Task: estimate the unimolecular rate theory on ωB97M-V//PBE0-D3(BJ) result for gaseous Pt(CH3)3Cp (partial pressure 10 Pa in 100 Pa of N2) (remark: this method missed its lab check on main-group rates; faster routes may be missing).
Answer: log10 of the upper limit to the total single-step unimolecular decomposition rate in s⁻¹ at 300 °C -0.8 and log10 of the upper limit to the total single-step unimolecular decomposition rate in s⁻¹ at 400 °C 2.1

Task: estimate the unimolecular rate theory on ωB97M-V//PBE0-D3(BJ) result for gaseous CHCCHCCO (partial pressure 10 Pa in 100 Pa of N2) (remark: this method missed its lab check on main-group rates; faster routes may be missing).
Answer: log10 of the upper limit to the total single-step unimolecular decomposition rate in s⁻¹ at 100 °C -31.9, log10 of the upper limit to the total single-step unimolecular decomposition rate in s⁻¹ at 200 °C -21.7, log10 of the upper limit to the total single-step unimolecular decomposition rate in s⁻¹ at 300 °C -14.9, log10 of the upper limit to the total single-step unimolecular decomposition rate in s⁻¹ at 400 °C -10.2 and temperature at which the upper bound on the total single-step unimolecular decomposition rate constant reaches 0.01 s⁻¹ 695 °C